Simulation summary

Compound	Symmetry	Method	Result
titanium gold zinc silicide TiAuZnSi	Pmmm, #47	r2SCAN	wavenumber of the lowest-lying optical phonon at the Brillouin zone centre (negative if imaginary) 81.69 cm⁻¹
HfO4Si	I41/amd, #141	r2SCAN	B0 244 GPa